First-principles data

CaScP (No. 139) by DFT (r2SCAN) => formation energy -1.11 eV per atom
C10H12F6NO2P (No. 2) by r2SCAN+rVV10 => formation energy -0.85 eV per atom
VCo5Al4 (No. 123) by DFT (r2SCAN) => formation energy -0.46 eV per atom
K3SnIrCl8 (No. 31) by r2SCAN+rVV10 => formation energy -1.64 eV per atom
Ti3Co5P4 (Pm) by DFT (r2SCAN) => formation energy -0.93 eV per atom
Bi6TiV2O16 (No. 5) by DFT (r2SCAN) => formation energy -1.96 eV per atom
NaBaNpBr6 (P-31c) by r2SCAN+rVV10 => formation energy -2.04 eV per atom
Rb2NiPu3O12 (No. 2) by r2SCAN+U => formation energy -2.23 eV per atom
PtSiSb (Pbca) by DFT (r2SCAN) => formation energy -0.52 eV per atom
Ga (No. 12) by DFT (r2SCAN) => formation energy 0.09 eV per atom
NaTlBeCl4 (No. 11) by r2SCAN+rVV10 => formation energy -1.72 eV per atom
CsTlBe2F8 (No. 12) by DFT (r2SCAN) => formation energy -2.94 eV per atom
SrCu2Sn (No. 166) by DFT (r2SCAN) => formation energy -0.28 eV per atom
CuCoGaO4 (No. 74) by r2SCAN+U => formation energy -1.38 eV per atom
Ag6GaAl5 (No. 12) by DFT (r2SCAN) => formation energy 0.00 eV per atom
La12Ru2Pt5 (No. 12) by DFT (r2SCAN) => formation energy -0.76 eV per atom
Y8CP3S4 (No. 166) by DFT (r2SCAN) => formation energy -1.98 eV per atom
MnPuF6 (No. 225) by r2SCAN+U => formation energy -3.50 eV per atom
Sr3Mg8Zn3 (No. 71) by DFT (r2SCAN) => formation energy -0.07 eV per atom
K3Cr(AsO4)2 (P-3m1) by r2SCAN+U => formation energy -1.92 eV per atom
Ta5RhIr4 (P4/mmm) by DFT (r2SCAN) => formation energy -0.62 eV per atom
MgAg4 (No. 71) by DFT (r2SCAN) => formation energy -0.08 eV per atom
TlBeCl3 (No. 12) by r2SCAN+rVV10 => formation energy -1.55 eV per atom
Fr2AgAlF6 (No. 225) by DFT (r2SCAN) => formation energy -3.01 eV per atom